Calculated properties

We ran r2SCAN's bands fitted to HSE06's (with spin-orbit coupling) on 15R-zinc(II) sulfide and found that its band gap of the bands used, in HSE06 with spin-orbit coupling is 3.49 eV.